compound; symmetry; system; method; ΔE_C* (HSE06+D4) [eV]
Ba3 Hf5 O13; Pmma; (001) surface plane; the study of adsorption in HSE06+D4 (starting from r²SCAN's structures); 5.01